First-principles data

In2SnY (P4/mmm); r2SCAN meta-GGA; wavelength (dip in reflectance) 670 nm; reflectance (dip in reflectance) 68 %
Pd4Sc3 (R-3); r2SCAN meta-GGA; wavelength (dip in reflectance) 410 nm; reflectance (dip in reflectance) 40 %
LiBa2AlSi2 (Ibam); r2SCAN meta-GGA; wavelength (dip in reflectance) 400 nm; reflectance (dip in reflectance) 43 %
FeCuAl2 (P4/mmm); r2SCAN meta-GGA; wavelength (dip in reflectance) 490 nm; reflectance (dip in reflectance) 39 %
Y2NbIr4Si3 (P-4m2); r2SCAN meta-GGA; wavelength (dip in reflectance) 510 nm; reflectance (dip in reflectance) 42 %
BBi2Sc6 (Fm-3m); r2SCAN meta-GGA; wavelength (dip in reflectance) 480 nm; reflectance (dip in reflectance) 40 %
Ag4GaSn (Imma); r2SCAN meta-GGA; wavelength (dip in reflectance) 520 nm; reflectance (dip in reflectance) 64 %
GaSr2Zn3 (Cm); r2SCAN meta-GGA; wavelength (dip in reflectance) 720 nm; reflectance (dip in reflectance) 57 %
Al2Mg (I41/amd); r2SCAN meta-GGA; wavelength (dip in reflectance) 740 nm; reflectance (dip in reflectance) 82 %
B4MgMn (P6/mmm); r2SCAN meta-GGA; wavelength (dip in reflectance) 610 nm; reflectance (dip in reflectance) 36 %
Hf2N3Y (Immm); r2SCAN meta-GGA; wavelength (dip in reflectance) 420 nm; reflectance (dip in reflectance) 3 %
Sc4TiN4 (I4/m); r2SCAN meta-GGA; wavelength (dip in reflectance) 580 nm; reflectance (dip in reflectance) 21 %
MgTi (P4/nmm); r2SCAN meta-GGA; wavelength (dip in reflectance) 480 nm; reflectance (dip in reflectance) 62 %
Y3Ni2AuIn3 (P-62m); r2SCAN meta-GGA; wavelength (dip in reflectance) 400 nm; reflectance (dip in reflectance) 44 %
AuBaInSn2 (I4mm); r2SCAN meta-GGA; wavelength (dip in reflectance) 480 nm; reflectance (dip in reflectance) 53 %
PdRh2Zn3Zr3 (P-62m); r2SCAN meta-GGA; wavelength (dip in reflectance) 610 nm; reflectance (dip in reflectance) 52 %
HfTiNbAu (P4mm); r2SCAN meta-GGA; wavelength (dip in reflectance) 400 nm; reflectance (dip in reflectance) 47 %
Ba4Mg3Au (P4/mmm); r2SCAN meta-GGA; wavelength (dip in reflectance) 720 nm; reflectance (dip in reflectance) 41 %
BaCu2Sn2 (I4/mmm); r2SCAN meta-GGA; wavelength (dip in reflectance) 400 nm; reflectance (dip in reflectance) 40 %
Pd9YZn2 (P4/mmm); r2SCAN meta-GGA; wavelength (dip in reflectance) 610 nm; reflectance (dip in reflectance) 51 %
Al3Zn7 (C2/m); r2SCAN meta-GGA; wavelength (dip in reflectance) 560 nm; reflectance (dip in reflectance) 71 %
NaPbBi (Cmc21); r2SCAN+rVV10; wavelength (dip in reflectance) 620 nm; reflectance (dip in reflectance) 53 %
NiZn2Al (P63/mmc); r2SCAN meta-GGA; wavelength (dip in reflectance) 600 nm; reflectance (dip in reflectance) 45 %
Au3Te4Zr (P-43m); r2SCAN+rVV10; wavelength (dip in reflectance) 420 nm; reflectance (dip in reflectance) 34 %
AlRuZr (Pnma); r2SCAN meta-GGA; wavelength (dip in reflectance) 610 nm; reflectance (dip in reflectance) 55 %
BiLa7N2Sb2 (I4/mmm); r2SCAN+rVV10; wavelength (dip in reflectance) 640 nm; reflectance (dip in reflectance) 22 %
CScZr (P21/c); r2SCAN meta-GGA; wavelength (dip in reflectance) 430 nm; reflectance (dip in reflectance) 29 %
Fe6Sn6Ti (P6/mmm); r2SCAN meta-GGA; wavelength (dip in reflectance) 740 nm; reflectance (dip in reflectance) 54 %
Ba3AgO (C2/m); r2SCAN+rVV10; wavelength (dip in reflectance) 500 nm; reflectance (dip in reflectance) 27 %
BaBi2Cu (P4/nmm); r2SCAN+rVV10; wavelength (dip in reflectance) 540 nm; reflectance (dip in reflectance) 27 %
Mg2Tb (P63/mmc); r2SCAN meta-GGA; wavelength (dip in reflectance) 550 nm; reflectance (dip in reflectance) 47 %
CdLaPd (P-62m); r2SCAN meta-GGA; wavelength (dip in reflectance) 460 nm; reflectance (dip in reflectance) 40 %